HSE06 (relaxed in HSE06) gives V_O in amorphous In-Ga-Zn-O (In:Ga:Zn = 1:3:6 at. ratio) (154-atom supercell, sample 4, EF at the CBM, referenced to ½O₂) (remark: a learned potential made the glass; not checked against measurements; corrected for the glass's own relaxation) a defect formation energy at the lowest-energy site, q = +2 of 2.89 eV.